We ran MACE-MPA-0 (machine-learned potential) on NaLaSn2O6 in P4/mmm (remark: without LO-TO splitting) and found that its maximum zone-center phonon frequency (no LO-TO splitting) is 732 cm^-1.
We ran PET-OMat-S (machine-learned potential) on HfPt2CoSi4 in Pm (remark: without LO-TO splitting) and found that its maximum zone-center phonon frequency (no LO-TO splitting) is 387 cm^-1.